Computed values

Compound  Symmetry  Case  Theory  Result
Pt3TeSSe4  P3m1  Fe atom occupying a Te lattice site, substituted fraction x = 1/4  r²SCAN-L  DOS within ~0.4 eV of E_F 0.281 states/eV per atom; spin polarization P close to the Fermi level 1.48 %; net μ_spin per cell 4.059 Bohr magnetons; largest single-site spin moment (m_max) 3.335 Bohr magnetons
Sc4Ge2Sb  I-42d  Bi substituting for Sb, 1 in 4  r²SCAN+SOC  DOS within ~0.4 eV of E_F 0.737 states/eV per atom
RhV8  I4/mmm  Fe atom occupying a vanadium lattice site (next to 8 V), substituted fraction x = 1/24  HSE06  DOS within ~0.4 eV of E_F 0.712 states/eV per atom
CuCa2N2  I4/mmm  neutral native Cu interstitial, supercell size: 25 atoms  r²SCAN-L  DOS within ~0.4 eV of E_F 0.566 states/eV per atom
GaIr3Y2Si4  C222  Al atom occupying a Si lattice site (site 3 of 3), substituted fraction x = 1/12  GGA-PBEsol  DOS within ~0.4 eV of E_F 0.477 states/eV per atom
Ba2Pt8As  Cm  neutral As-on-Pt antisite (next to 1 As), 33-atom cell  HSE03  DOS within ~0.4 eV of E_F 0.431 states/eV per atom
GaNbZr  I4/mmm  Al atom occupying a Ga lattice site, substituted fraction x = 1/10  BEEF-vdW  DOS within ~0.4 eV of E_F 0.803 states/eV per atom
VHf3S8  P2/m  Nb atom occupying a Hf lattice site (site 1 of 3), substituted fraction x = 1/6  r²SCAN+D3(BJ)  DOS within ~0.4 eV of E_F 0.313 states/eV per atom; spin polarization P close to the Fermi level 67.96 %; net μ_spin per cell 2.895 Bohr magnetons; largest single-site spin moment (m_max) 1.309 Bohr magnetons
Ni4Ti2ZrHfSi4  Cm  -  r²SCAN  DOS within ~0.4 eV of E_F 0.596 states/eV per atom; enthalpy of mixing ΔH_mix from the Amm2 end members HfTiNi2Si2 and ZrTiNi2Si2 0.302 meV per atom
AgRhMg5  P4/mmm  neutral native Ag interstitial, supercell size: 28 atoms  rSCAN  DOS within ~0.4 eV of E_F 0.386 states/eV per atom
Ni3AgY2Ge4  C222  Hf atom occupying an Y lattice site, substituted fraction x = 1/6  LDA  DOS within ~0.4 eV of E_F 0.474 states/eV per atom
Pt9Y2Sb  P4/mmm  -  HSE06  DOS within ~0.4 eV of E_F 0.375 states/eV per atom
In4AuPdLa12  P-62m  -  r²SCAN  DOS within ~0.4 eV of E_F 1.177 states/eV per atom
Zr10AlSnSb4  I422  Cd substituting for Sb, 12.5% Cd  GGA-PBEsol  DOS within ~0.4 eV of E_F 0.781 states/eV per atom
Sc6AsS5  C2/m  -  r²SCAN  DOS within ~0.4 eV of E_F 0.483 states/eV per atom
Ta5Sb4  I4/m  neutral Ta vacancy (12-fold site), supercell size: 27 atoms  r²SCAN  DOS within ~0.4 eV of E_F 0.444 states/eV per atom
Au3InGaSn  P21/m  neutral Sn vacancy, 24-atom cell  r²SCAN+SOC  DOS within ~0.4 eV of E_F 0.328 states/eV per atom
Ag5AuY6  P2/m  La atom occupying an Y lattice site (14-fold site), substituted fraction x = 1/12  GGA-PBEsol  DOS within ~0.4 eV of E_F 0.811 states/eV per atom
BaRh2Ge2  I4/mmm  As substituting for Ge, 25% As  BEEF-vdW  DOS within ~0.4 eV of E_F 0.468 states/eV per atom
Ni7Pd  Fm-3m  -  optPBE-vdW  DOS within ~0.4 eV of E_F 1.515 states/eV per atom; largest single-site spin moment (m_max) 0.678 Bohr magnetons
Zn5Rh5Sr2  Pmmm  neutral Rh vacancy (next to 3 Rh and 5 Zn), supercell size: 24 atoms  optB88-vdW  DOS within ~0.4 eV of E_F 0.587 states/eV per atom
ScMn4Al8  C2/m  Zn substituting for Al (12-fold site), 1 in 16  HSE06  DOS within ~0.4 eV of E_F 0.361 states/eV per atom
CuAgAuPd  P4mm  Hg atom occupying an Au lattice site, substituted fraction x = 1/8  GGA-PBEsol  DOS within ~0.4 eV of E_F 0.334 states/eV per atom
NiFe4Mn2  Imm2  -  r²SCAN  DOS within ~0.4 eV of E_F 0.703 states/eV per atom; spin polarization P close to the Fermi level -56.82 %; largest single-site spin moment (m_max) 3.646 Bohr magnetons
Hf3Ge2  P4/mbm  Pd atom occupying a Ge lattice site, substituted fraction x = 1/12  r²SCAN  DOS within ~0.4 eV of E_F 0.656 states/eV per atom
Al3AgTi2  P3m1  neutral Ti on the Ag site, supercell size: 24 atoms  vdW-DF  DOS within ~0.4 eV of E_F 0.793 states/eV per atom
Zr4GaC  P4/mcc  -  WC  DOS within ~0.4 eV of E_F 0.914 states/eV per atom
Ni2PdPtGe4  Pm  -  GGA-PBEsol  DOS within ~0.4 eV of E_F 0.330 states/eV per atom
auricupride (Cu3Au)  -  In atom occupying an Au lattice site, substituted fraction x = 1/8  HSE06  DOS within ~0.4 eV of E_F 0.245 states/eV per atom
Au5Pd2Mg  Pbam  Ag atom occupying a Pd lattice site, substituted fraction x = 1/8  r²SCAN  DOS within ~0.4 eV of E_F 0.254 states/eV per atom
Hf4N  Cmmm  -  r²SCAN+rVV10+SOC  DOS within ~0.4 eV of E_F 0.516 states/eV per atom
AgAu2  Fddd  Mg atom occupying an Ag lattice site, substituted fraction x = 1/8  OFR2  DOS within ~0.4 eV of E_F 0.297 states/eV per atom